{"formula": "antipolar orthorhombic (Pbca) HfO2 doped with 6.25 cat.% Gd, charge-compensated by oxygen vacancies on 1.56% of the O sites", "case": "Hf30Gd2O63 SQS supercell, one configuration, matched to the polar phase's (111) plane at -2% biaxial strain, own lowest-energy orientation", "xc": "r2SCAN+rVV10", "Q_Bader(Gd), mean [e]": 2.20, "Q_Bader(Hf), mean [e]": 2.72, "Q_Bader(O), mean [e]": -1.36}